According to DFT-r2SCAN, Al on Ga's site with added F near the interface of amorphous SiO2 on amorphous InGaZnO4 (model 2) (6.4 Å into the amorphous InGaZnO4 from interface 1) (remark: one site in one model; the passivant doesn't stay bonded at the defect; not checked against measurements) has a F dissociation energy to interstitial F 7.0 Å into a-InGaZnO4, E_F at mid-gap of a-InGaZnO4 of 0.06 eV and an E_B, positive when bound, relative to interstitial F 7.0 Å deep in amorphous InGaZnO4, E_F = E_CBM of amorphous InGaZnO4 of 0.06 eV.